According to DFT-r2SCAN, orthorhombic NaH2PO4·2H2O in No. 19 has a single-crystal elastic constant C11 of 29.5 GPa, a single-crystal elastic constant C12 of 15.3 GPa, a single-crystal elastic constant C13 of 23.2 GPa, a single-crystal elastic constant C22 of 46.6 GPa, a single-crystal elastic constant C23 of 25.3 GPa and a single-crystal elastic constant C33 of 58.3 GPa.